DFT results

Formula; System; Method; Remark; Result
S on Sb's site in free-standing monolayer antimonene (buckled honeycomb); -; HSE06; such sites, shapes and spins missed their lab check; "net spin moment (charge +1) 0.0 μB; distance from the S atom to its nearest neighbour, Sb (charge +1) 2.58 Å; Bader charge of the S atom (charge +1) -0.79 e; net spin moment (charge 0) 1 μB; distance from the S atom to its nearest neighbour, Sb (charge 0) 2.47 Å; Bader charge of the S atom (charge 0) -0.82 e"
one Cl atom on free-standing monolayer 1H-WSe2 with two Se vacancies, one in each face and as close as they can be; where it lands; HSE06-D3(BJ) on r2SCAN+rVV10 geometries; -; "net spin moment 1 μB; calculated gap between the filled and empty levels at Γ (in a periodic sheet of 79 atoms) 1.02 eV"
H_i in the interfacial region of GeO2 on Ge(110); d = 1.3 Å from interface 2 into a-GeO2, bonding: 1 O (q = +1), 1 O (q = -1); HSE06; "one site in one model; the H stays a proton, with its electrons on the stack's own atoms; its depth differs with its charge"; "net spin moment (charge state -1) 0.00 μB; length of the H atom's shortest bond, to O (charge state -1) 0.969 Å; intrinsic atomic orbital (IAO) charge of the H atom (charge state -1) 0.38 e"
vacant O site near the amorphous Al2O3/monolayer WSe2 interface; distance to interface 2 = 2.1 Å, in a-Al2O3, Al coordination number 3; HSE06+D3(BJ); one site in one model; "net spin moment (charge state +2) 0.00 μB; shortest distance across the vacancy, Al-Al (charge state +2) 3.98 Å"
an O vacancy near the interface of amorphous SiO2 on β-Ga2O3(-201); 3.0 Å into the amorphous SiO2 from interface 1, at a site bonded to 2 Si; HSE06; one site in one model; "net spin moment (charge state +2) 0.00 μB; shortest distance across the vacancy, Si-Si (charge state +2) 4.58 Å"
H-adatom-decorated Sn_W in isolated 1L 2H-WS2; -; HSE06; "the same atoms are lower as another defect; the spin is unsure; such sites, shapes and spins missed their lab check"; net spin moment (charge +1) 2 μB
H_i in the interfacial region of Si3N4 on Si(111); host a-Si3N4, depth from interface 1: 0.6 Å, bonded neighbors: 1 N at q = +1, 1 Si at q = -1; HSE06; "one site in one model; its rebonding leaves an atom further out short of a bond"; "net spin moment (charge state 0) 1 μB; length of the H atom's shortest bond, to Si (charge state 0) 1.503 Å; intrinsic atomic orbital (IAO) charge of the H atom (charge state 0) -0.15 e; largest Hirshfeld spin of one atom, on Si (charge state 0) 0.40 μB"
Sb_S in free-standing monolayer 1T-PtS2; -; HSE06; "the spin is unsure; such sites, shapes and spins missed their lab check"; net spin moment (charge +1) 2 μB
V_O+SH near the interface of amorphous SiO2 on amorphous InGaZnO4; distance from interface 1 into the amorphous InGaZnO4: 1.3 Å; HSE06; "one site in one model; the passivant doesn't stay bonded at the defect"; "net spin moment (charge state +4) 1 μB; largest Hirshfeld spin of one atom, on S (charge state +4) 0.66 μB"
N on O's site near the interface of amorphous Al2O3 on amorphous InGa3Zn2O8; 1.2 Å into the amorphous Al2O3 from interface 1, at a site bonded to 2 Al + 1 Ga; HSE06; one site in one model; "net spin moment (charge state +4) 1 μB; length of the N atom's shortest bond, to O (charge state +4) 1.140 Å; intrinsic atomic orbital (IAO) charge of the N atom (charge state +4) 0.18 e; largest Hirshfeld spin of one atom, on N (charge state +4) 0.60 μB"
one Se atom on free-standing graphene with a four-atom hole (one C and its three neighbours); at the maximum of the minimum-energy path through the sheet; r2SCAN+rVV10; bonds of the sheet break open; net spin moment 0.00 μB
an O vacancy with added H near the interface of monoclinic HfO2(001) on amorphous SiO2; 2.5 Å into the monoclinic HfO2 from interface 1; HSE06; one site in one model; "net spin moment (charge state -1) 0.00 μB; length of the H atom's shortest bond, to Hf (charge state -1) 1.958 Å; intrinsic atomic orbital (IAO) charge of the H atom (charge state -1) -0.22 e"
O vacancy near the interface of SiO2 on Si-strained Si0.75Ge0.25(110); distance to interface 1 = 3.5 Å, in a-SiO2, Si coordination number 2; HSE06; one site in one model; "net spin moment (charge state 0) 0.00 μB; shortest distance across the vacancy, Si-Si (charge state 0) 2.43 Å"
an O vacancy with added H and F near the interface of amorphous HfO2 on amorphous InGaZnO4; 0.0 Å into the amorphous HfO2 from interface 1; HSE06; one site in one model; net spin moment (charge state 0) 0.00 μB
an O vacancy with added H near the interface of amorphous ZrO2 on amorphous Al2O3; 5.4 Å into the amorphous ZrO2 from interface 1; HSE06; "one site in one model; its depth differs with its charge"; "net spin moment (charge state -1) 0.00 μB; length of the H atom's shortest bond, to Zr (charge state -1) 1.984 Å; intrinsic atomic orbital (IAO) charge of the H atom (charge state -1) -0.26 e"
N substituting for O near the a-Al2O3/a-InGaZn4O7 interface; distance to interface 1 = 2.3 Å, in a-Al2O3, Al coordination number 4; HSE06; "one site in one model; its depth differs with its charge"; "net spin moment (charge state +2) 1 μB; length of the N atom's shortest bond, to O (charge state +2) 1.325 Å; intrinsic atomic orbital (IAO) charge of the N atom (charge state +2) -0.41 e; largest Hirshfeld spin of one atom, on N (charge state +2) 0.55 μB"
V_O defect in the vicinity of the interface between HfO2 and the Ga-terminated (001) surface of GaAs; 4.4 Å into the amorphous HfO2 from interface 2, the lower cation-terminated (001) face of GaAs against HfO2, at a site bonded to 3 Hf; HSE06; one site in one model; "net spin moment (charge state 0) 0.00 μB; shortest distance across the vacancy, Hf-Hf (charge state 0) 3.22 Å"
O_i in the interfacial region of SiO2 on Si(111); 2.9 Å past interface 1 into the amorphous SiO2, for q = 0 bound to 1 O + 1 Si, for q = -2 bound to 2 Si; HSE06; one site in one model; "net spin moment (charge state -1) 1 μB; length of the O atom's shortest bond, to Si (charge state -1) 1.645 Å; intrinsic atomic orbital (IAO) charge of the O atom (charge state -1) -0.57 e; largest Hirshfeld spin of one atom, on O (charge state -1) 0.79 μB"
carbon dangling bond (three silicon neighbors) with added sulfur near the interface between SiO2 and the polar faces of 4H-SiC; d = 1.0 Å into 4H-SiC, interface 2: SiO2/C-face 4H-SiC(000-1); HSE06; one site in one model; "net spin moment (charge state -1) 0.00 μB; length of the S atom's shortest bond, to C (charge state -1) 1.820 Å; intrinsic atomic orbital (IAO) charge of the S atom (charge state -1) -0.28 e"
O interstitial near the interface of SiO2 and Si0.5Ge0.5(001) strained to Si; 3.7 Å past interface 2 into the amorphous SiO2, for q = 0 bound to 1 O + 1 Si, for q = -2 bound to 2 Si; HSE06; one site in one model; "net spin moment (charge state 0) 0.00 μB; length of the O atom's shortest bond, to O (charge state 0) 1.451 Å; intrinsic atomic orbital (IAO) charge of the O atom (charge state 0) -0.50 e"
Si dangling bond with three N back-bonds plus an added S atom near the interface between Si3N4 and the polar faces of GaN; 1.0 Å deep in a-Si3N4 on N-face GaN (000-1), interface 2; HSE06; "one site in one model; the passivant also bonds to other atoms; its rebonding leaves an atom further out short of a bond"; "net spin moment (charge state +1) 0.00 μB; length of the S atom's shortest bond, to Si (charge state +1) 2.125 Å; intrinsic atomic orbital (IAO) charge of the S atom (charge state +1) -0.44 e"
O_i in the interfacial region of Al2O3 on Si(001); 1.9 Å from interface 2 into the Si, lower (001) Si face in contact with Al2O3, 2×Si bonds for Q = 0, 2×Si bonds for Q = -2; HSE06; "one site in one model; its rebonding leaves an atom further out short of a bond; its depth differs with its charge"; "net spin moment (charge state -2) 0.00 μB; length of the O atom's shortest bond, to Si (charge state -2) 1.613 Å; intrinsic atomic orbital (IAO) charge of the O atom (charge state -2) -0.94 e"
N substituting for O near the a-HfO2/a-InGaZn4O7 interface; distance to interface 2 = 1.7 Å, in a-HfO2, Hf coordination number 3; HSE06; one site in one model; "net spin moment (charge state +3) 0.00 μB; length of the N atom's shortest bond, to O (charge state +3) 1.400 Å; intrinsic atomic orbital (IAO) charge of the N atom (charge state +3) -0.18 e"
interstitial H near the interface of HfO2/SiO2 on Si(001); 0.5 Å into the amorphous SiO2 from interface 4, the lower (001) face of Si against SiO2, bonded to 1 O at charge +1, bonded to 1 Si at charge -1; HSE06; "one site in one model; its rebonding leaves an atom further out short of a bond"; "net spin moment (charge state 0) 1 μB; length of the H atom's shortest bond, to Si (charge state 0) 1.510 Å; intrinsic atomic orbital (IAO) charge of the H atom (charge state 0) -0.10 e; largest Hirshfeld spin of one atom, on Si (charge state 0) 0.41 μB"